{"compound": "cubic LaB6", "space_group": "Pm-3m, no. 221", "system": "uniaxial [001] strain of +2%", "method": "SevenNet-0 (machine-learned potential)", "energy relative to the unstrained cell [meV/atom]": 3.565, "uniaxial stress, positive in tension [GPa]": 5.573}
{"compound": "tetragonal SnSi5", "space_group": "I-4m2, no. 119", "system": "+3% biaxial strain in (001), no Poisson relaxation", "method": "DFT-LDA", "energy relative to the unstrained cell [meV/atom]": 22.01, "mean in-plane stress, positive in tension [GPa]": 5.082}
{"compound": "wurtzite InN", "space_group": "P63mc", "system": "+4.5% biaxial strain in the (0001) plane", "method": "GFN1-xTB (tight binding)", "energy relative to the unstrained cell [meV/atom]": 27.36, "mean in-plane stress, positive in tension [GPa]": 5.334}
{"compound": "trigonal ZrSiC2", "space_group": "P3m1, no. 156", "system": "(0001)-plane biaxial strain: -4.5%", "method": "r2SCAN meta-GGA", "energy relative to the unstrained cell [meV/atom]": 47.21, "mean in-plane stress, positive in tension [GPa]": -13.56}
{"compound": "zinc-blende ZnSe", "space_group": "F-43m", "system": "+2% uniaxial strain along [111], other dimensions held", "method": "r2SCAN meta-GGA", "energy relative to the unstrained cell [meV/atom]": 3.084, "uniaxial stress, positive in tension [GPa]": 2.317}
{"compound": "zinc-blende BeSe", "space_group": "F-43m", "system": "+0.75% uniaxial strain along [111]", "method": "GFN1-xTB (tight binding)", "energy relative to the unstrained cell [meV/atom]": 0.584, "uniaxial stress, positive in tension [GPa]": 1.469}
{"compound": "layered RhLiO2", "space_group": "R-3m, no. 166", "system": "-3% biaxial strain in (0001), no Poisson relaxation", "method": "GGA-PBE", "energy relative to the unstrained cell [meV/atom]": 19.48, "mean in-plane stress, positive in tension [GPa]": -11.08}
{"compound": "rhombohedral ZnBeSe2", "space_group": "R3m, no. 160", "system": "+1.5% biaxial strain in (0001), no Poisson relaxation", "method": "WC", "energy relative to the unstrained cell [meV/atom]": 4.013, "mean in-plane stress, positive in tension [GPa]": 2.384}
{"compound": "tetragonal TiSiO4", "space_group": "I-4m2, no. 119", "system": "uniaxial [110] strain of +1.2%", "method": "rigid-ion Morse (force field)", "energy relative to the unstrained cell [meV/atom]": 1.239, "uniaxial stress, positive in tension [GPa]": 3.248}
{"compound": "InBN2", "space_group": "P-4m2", "system": "+1% biaxial strain in the (001) plane", "method": "PET-OMAD-S (machine-learned potential)", "energy relative to the unstrained cell [meV/atom]": 2.194, "mean in-plane stress, positive in tension [GPa]": 3.488}
{"compound": "rhombohedral NaNCO", "space_group": "R3m, no. 160", "system": "+2.4% biaxial strain in (0001), no Poisson relaxation", "method": "GGA-PBEsol", "energy relative to the unstrained cell [meV/atom]": 1.774, "mean in-plane stress, positive in tension [GPa]": 1.019}
{"compound": "tetragonal ordered Mg0.5Hg0.5S", "space_group": "P-4m2, no. 115", "system": "(001)-plane biaxial strain: +1%", "method": "DFT-LDA", "energy relative to the unstrained cell [meV/atom]": 0.677, "mean in-plane stress, positive in tension [GPa]": 0.469}